DFT results

Compound; Space group; System; Theory; Calculated VBM–CBM gap [eV]
macedonite (PbTiO3); -; -2% strain applied along the [100] axis; HSE06 hybrid DFT; 3.08
MoSi5C6; P3m1, No. 156; -; HISS; 0.00
cubic antiperovskite Mg3NP; -; -; DSH; 2.67
CsYCdBr6; P312; -; HSE06 hybrid DFT; 4.57